Calculated properties

compound, symmetry, case, measured, method, remark, result
ordered ZnS0.5Te0.5, R3m, "substitutional antimony impurity at the sulfur site (site 1 of 2), 1 of 8 replaced", -, DD-r²SCANH, doubtful, total magnetic moment per cell 0.000 μB; maximum atom-resolved spin moment 0.000 μB
Co4NiAl3, R3m, -, -, GGA-PBEsol, -, cell parameter a 2.612 Å; c lattice constant 47.84 Å; density 6.617 g/cm³; avg. NN distance rNN 2.435 Å; shortest interatomic distance d_min 2.410 Å
BaPtSn3, I4mm, "neutral Pt vacancy, 25-atom cell, from the pure elements", -, r²SCAN, -, E_form 2.2 eV
Ag2GeTe3, Cc, "Nb substituting for Ge, 1 in 6", undoped Ag2GeTe3 (phase not stated): band gap = 0.25 eV (existence of the compound disputed), HSE06, -, calculated largest energy gap near the Fermi level 0.275 eV; calculated energy separation between the highest filled and lowest empty states 0.275 eV; total magnetic moment per cell 1 μB; maximum atom-resolved spin moment 0.676 μB
Yb2OS2 (0 1 0), P21/c, film 13.4 angstroms in thickness, -, HSE06, 4f levels left out, IP 6.4 eV
Pd3In (3 1 1), Pm-3m, film 3.6 angstroms in thickness, -, GGA-PBEsol, -, WF 4.7 eV
PrAgSb2 (1 0 0), P4/nmm, film 6.5 angstroms in thickness, -, GGA-PBEsol, -, WF 4.1 eV
PdCo3SiGe3 (0 1 0), Cm, film 7.1 angstroms in thickness, -, GGA-PBEsol, -, WF 4.7 eV
CaCuBN, P4/nmm, "neutral copper vacancy, 32-atom supercell", -, HISS, -, "near-Fermi-level density of states (DOS, window half-width ≈ 0.4 eV) 0.228 states/eV per atom"
TaNb2O6, P42/mnm, "(001) surface, 4.4 Å film", -, r²SCAN+D3(BJ), -, WF 2.9 eV
NiAu4Sn10 (0001), R-3m, film 19.9 angstroms in thickness, -, r²SCAN, -, avg. NN distance rNN 2.792 Å; slab thickness between the outermost nuclei 17.96 Å; shortest interatomic distance d_min 2.661 Å
TiNi2Al5 (1 0 0), I4/mmm, film 5.9 angstroms in thickness, -, r²SCAN+rVV10, -, WF 4.6 eV
Rh3Ni (1 1 1), Pm-3m, film 8.6 angstroms in thickness, -, HSE06, "doubtful: the cells may be in different spin or electronic states, so their differences needn't come from the stated change", WF 4.8 eV
CsRbLa2O4, P-6m2, "(11-20) surface, 9.3 Å film", -, LDA, doubtful: it includes the strain energy of another functional's geometry, E_surf 0.8 J/m^2
B2NP (1 0 0), Pmn21, film 12.9 angstroms in thickness, -, HISS, -, electron affinity 3.4 eV
PbFCl-type NdSeF, -, -, -, GGA-PBEsol, -, calculated largest energy gap near the Fermi level 0.311 eV; calculated energy separation between the highest filled and lowest empty states 0.311 eV